First-principles data

Q: What does PBEsol give for InGaAsSb (P4/mmm, No. 123) (under 0.5 GPa)?
A: The volume is 23.0 Å³/atom.

Task: estimate the MS0 result for Ba2InBiO6 (P4/mmm) (P4/mmm order with 67% unlike pairs).
Answer: volume 15.5 Å³/atom

Q: What does PBEsol give for Co2Pd2Cu (I4mm)?
A: The volume is 12.3 Å³/atom.

Task: estimate the r2SCAN result for YSc2InN (P4/mmm, No. 123) (biaxially strained by +3% in the (100) plane).
Answer: volume 20.2 Å³/atom

Task: estimate the HSE06 result for LaPt (P63/mmc, No. 194).
Answer: volume 26.6 Å³/atom

Task: estimate the r²SCAN+rVV10 result for Hf2VIn (P4/mmm, No. 123) (biaxially strained by -0.5% in the (001) plane).
Answer: volume 19.4 Å³/atom

Task: estimate the MACE-MPA-0 (machine-learned potential) result for InCuGa2O4 (P-6m2).
Answer: volume 12.4 Å³/atom

Q: What does SevenNet-l3i5 (machine-learned potential) give for Fe7Ge (Fm-3m)?
A: The volume is 12.1 Å³/atom.

Q: What does r2SCAN give for Ru2CoAl2 (I4/mmm, No. 139)?
A: The volume is 13.3 Å³/atom.

Task: estimate the PET-OMAD-S (machine-learned potential) result for Ba2PbS3 (P-3m1).
Answer: volume 29.9 Å³/atom

Task: estimate the GFN1-xTB (tight binding) result for In2SbAl2P5 (I-4m2).
Answer: volume 24.5 Å³/atom

Q: What does r2SCAN give for CaCdO2 (P4/mmm, No. 123)?
A: The volume is 13.5 Å³/atom.

Task: estimate the r2SCAN result for Sr2CaO2I2 (C2/m).
Answer: volume 27.1 Å³/atom

Task: estimate the HSE06 result for Nb2NiBi (P21/m, No. 11).
Answer: volume 17.9 Å³/atom

Q: What does SevenNet-0 (machine-learned potential) give for InAl4N2As3 (R3m, No. 160)?
A: The volume is 18.7 Å³/atom.

Task: estimate the rev-vdW-DF2 result for MnGe4S5 (I4, No. 79) (ferromagnetic).
Answer: volume 19.5 Å³/atom

Task: estimate the PBEsol result for CeTeF (P4/nmm).
Answer: volume 21.7 Å³/atom

Task: estimate the PBEsol result for V2Bi5O12 (C2/m, No. 12) (alternating spin-up and spin-down (110) planes).
Answer: volume 13.9 Å³/atom

Task: estimate the PBEsol result for Rb2LiAuH6 (I4/mmm, No. 139) (uniaxial [100] strain of -0.5%).
Answer: volume 15.2 Å³/atom

Q: What does SevenNet-0 (machine-learned potential) give for Zr2PdMn3Al2 (P3m1, No. 156) (biaxially strained by -0.8% in the (10-10) plane)?
A: The volume is 15.7 Å³/atom.

Q: What does PBEsol give for TiWCSi (R3m, No. 160) (biaxially strained by -2.4% in the (0001) plane)?
A: The volume is 12.5 Å³/atom.

Q: What does r²SCAN+rVV10 give for Pb3CdSe4 (Amm2, No. 38) (under 1 GPa)?
A: The volume is 26.8 Å³/atom.

Q: What does PBEsol+U+D3(BJ) give for LaKF4 (P4/mmm, No. 123)?
A: The volume is 16.4 Å³/atom.

Q: What does PBEsol give for HfSc3Ru6Ni2 (R3m)?
A: The volume is 15.2 Å³/atom.